First-principles data

r2SCAN on HSE06 geometries run on baddeleyite-type hafnium oxide, In substituting for Hf, charge +1, spin 1, about C1 symmetry, nucleus: O with 2 Hf at 2.14 to 2.29 Å and 1 In at 2.21 Å, with the most spin (remark: a lower, rearranged state exists; in a test radical the isotropic part was over 25% off the all-electron value) finished: ¹⁷O isotropic hyperfine coupling constant = -41.9 MHz, ¹⁷O anisotropic HFCC A_aniso (A∥ = A_iso + 2A_aniso) = -50.9 MHz
DD-PBE0 on HSE06 geometries run on α-quartz silica, F substituting for O neighboring F substituting for O, charge +1, spin 1/2, about C1 symmetry, nucleus: O with 2 Si at 1.59 to 1.63 Å, 1.59 Å from the atom with the most spin, the lower in isotropic coupling's size of 2 such (remark: this charge is never the stable one) finished: ¹⁷O isotropic hyperfine coupling constant = -39.7 MHz, ¹⁷O anisotropic HFCC A_aniso (A∥ = A_iso + 2A_aniso) = -7.85 MHz, nuclear quadrupole coupling constant of ¹⁷O = -5.73 MHz, site spin magnetisation (Voronoi-cell integration) = 0.046 electrons
HSE06 run on α-alumina [R3̄c], Al vacancy defect neighboring N substituting for O, charge -1, spin 1/2, about C1 symmetry, nucleus: O with 1 N at 1.42 Å and 2 Al at 1.92 to 2.00 Å, 1.42 Å from the atom with the most spin finished: ¹⁷O isotropic hyperfine coupling constant = -10.6 MHz, ¹⁷O anisotropic HFCC A_aniso (A∥ = A_iso + 2A_aniso) = -17.4 MHz, nuclear quadrupole coupling constant of ¹⁷O = -12.5 MHz, EFG asymmetry parameter η = 0.35, site spin magnetisation (Voronoi-cell integration) = 0.082 electrons, s-projected spin magnetization within the atom's PAW sphere = 0.001 electrons
DD-PBE0 on HSE06 geometries run on beta-Ga2O3 [C2/m], Al on Ga's site next to interstitial O, charge -1, spin 1/2, on the Ga site with 6 O at a mean 2.00 Å, about C1 symmetry, nucleus: O with 2 Ga at 1.99 to 2.00 Å and 2 O at 2.12 to 2.13 Å, part of the defect and with the most spin (remark: this charge is never the stable one) finished: ¹⁷O isotropic hyperfine coupling constant = -43.5 MHz, ¹⁷O anisotropic HFCC A_aniso (A∥ = A_iso + 2A_aniso) = -117 MHz, nuclear quadrupole coupling constant of ¹⁷O = -10.1 MHz, site spin magnetisation (Voronoi-cell integration) = 0.701 electrons
PBEsol on HSE06 geometries run on monoclinic ZrO2 [P21/c], Ge on Zr's site, charge +1, spin 1/2, about C1 symmetry, nucleus: O with 3 Zr at 2.06 to 2.15 Å, 2.62 Å from the atom with the most spin finished: ¹⁷O isotropic hyperfine coupling constant = -7.41 MHz, ¹⁷O anisotropic HFCC A_aniso (A∥ = A_iso + 2A_aniso) = -16.4 MHz, nuclear quadrupole coupling constant of ¹⁷O = -1.25 MHz, site spin magnetisation (Voronoi-cell integration) = 0.106 electrons
r2SCAN on HSE06 geometries run on ordered Hf₀.₅Zr₀.₅O₂ [Pc], Zr vacancy defect, polar orthorhombic phase, Hf and Zr in alternate (001) planes, charge -3, spin 1/2, about C1 symmetry, nucleus: O with 2 Hf at 2.16 to 2.28 Å, 2 Zr at 2.17 to 2.28 Å and 1 O at 2.20 Å, 2.2 Å from the atom with the most spin (remark: this charge is never the stable one; in a test radical the isotropic part was over 25% off the all-electron value) finished: ¹⁷O isotropic hyperfine coupling constant = -59.1 MHz, ¹⁷O anisotropic HFCC A_aniso (A∥ = A_iso + 2A_aniso) = -31.1 MHz
PBEsol on HSE06 geometries run on wurtzite zinc oxide, Zn vacancy defect neighboring Cu substituting for Zn, charge -1, spin 1, about Cs symmetry, nucleus: O with 1 Cu at 1.93 Å and 3 Zn at 1.96 to 2.00 Å, 1.93 Å from the atom with the most spin finished: ¹⁷O isotropic hyperfine coupling constant = -5.64 MHz, ¹⁷O anisotropic HFCC A_aniso (A∥ = A_iso + 2A_aniso) = 4.50 MHz, nuclear quadrupole coupling constant of ¹⁷O = 1.06 MHz, site spin magnetisation (Voronoi-cell integration) = 0.108 electrons